DFT results

compound, case, theory, remark, result
gaseous WO2(NEt2)2, name: bis(diethylamido)dioxotungsten, B2GP-PLYP-D3(BJ)//ωB97X-D3(BJ), not checked against measurements, first adiabatic ionization energy 7.84 eV; adiabatic electron affinity 0.29 eV; anion vertical detachment energy 1.23 eV
gaseous Cu(thd)2, "name: bis(2,2,6,6-tetramethyl-3,5-heptanedionato)copper", r²SCAN-D4//ωB97X-D3(BJ), not checked against measurements; a ground state's spin is unsure, first adiabatic ionization energy 7.31 eV